First-principles data

crystal & symmetry & system & theory & remark & mean electron mass [electron masses] \\
\hline
americium dibromide (AmBr$_2$) & P2$_1$/c & - & DFT-PBEsol & - & 0.26 \\
helium (He) & Im$\bar{3}$m & - & rVV10 & doubtful: two programs disagree under rVV10 & 1.80 \\
MgPb$_3$Se$_2$Te$_2$ & R3m & ε$_{biax}$ = -2% in the (10$\bar{1}$0) plane & DFT-r2SCAN & - & 0.23 \\
CTe2 & Pbcn & +1.6% biaxial strain in the (001) plane, other dimensions held & HSEsol & doubtful & 0.77 \\
rubidium calcium hydride (RbCaH$_3$) & Pm$\bar{3}$m & ε$_{biax}$ = +0.8% in the (001) plane & DFT-HSE06 & - & 0.49 \\
intermetallic NaBaHgBi & F$\bar{4}$3m & ε$_{biax}$ = +1% in the (111) plane & vdW-DF-C09 & doubtful & 0.28 \\
Cd3Mg3S4Se2 & C2/m & - & MGGAC & doubtful & 0.31 \\
cesium lanthanum sulfide CsLaS$_2$ & R$\bar{3}$m & ε$_{biax}$ = +1.6% in the (11$\bar{2}$0) plane & TASK & doubtful & 0.77 \\
C$_4$H$_{16}$B$_5$NO$_{11}$ & P1 & ε$_{biax}$ = -1.5% in the (001) plane & r2SCAN+rVV10 & - & 0.71 \\
Li$_2$PbSnS$_2$Se$_2$ & P$\bar{4}$2m & ordering with P2 symmetry, 67% of pairs unlike & DFT-PBEsol & - & 0.45 \\
strontium indate (SrIn$_2$O$_4$) & C2/m & at the lattice parameters of SrBi$_2$O$_4$ & DFT (LDA) & - & 0.23 \\
strontium lanthanum indium oxide SrLaInO$_4$ & I4mm & - & DFT-HSE06 & - & 0.61 \\